Calculated properties

We ran HSE06 on a (100) slab of Co-Pt-Ni compound Co₃Pt₃Ni₂ (Immm, #71) (7.3-Å-thick slab) (remark: doubtful: it includes the strain energy of another functional's geometry) and found that its surface energy γ is 1.91 J/m2. When the (110) surface of Ti2WCu (P4/mmm) (4.5 Å film) is calculated with r²SCAN+SOC, the surface energy γ is 2.23 J/m2. We ran MS0 on the (010) surface of Pd3Au4 (Immm) (7.9 Å film) (remark: doubtful: it includes the strain energy of another functional's geometry) and found that its surface energy γ is 1.52 J/m2. When a (101) slab of Ca-Y-Pt compound CaY₄Pt₅ (P4/mmm, #123) (10.2-Å-thick slab) is calculated with PET-OMAD-S (machine-learned potential), the surface energy γ is 1.48 J/m2. We ran PBEsol on a (100) slab of Ti-Au-Al compound Ti₃Au₄Al (I4/mmm, #139) (8.8-Å-thick slab) and found that its surface energy γ is 1.55 J/m2. We ran HSE06 on a (110) slab of Au-Ag-In compound AuAgIn (I4mm, #107) (7.6-Å-thick slab) (remark: doubtful: it includes the strain energy of another functional's geometry) and found that its surface energy γ is 0.47 J/m2. We ran HSE06 on the (010) surface of Lu2Zr2O7 (C2/m) (9.2 Å film) and found that its surface energy γ is 1.28 J/m2. We ran HSE06 on a (010) slab of niobium vanadium molybdenum boride (NbVMo₂B₄) (Amm2, #38) (6.3-Å-thick slab) (remark: doubtful: it includes the strain energy of another functional's geometry) and found that its surface energy γ is 4.20 J/m2.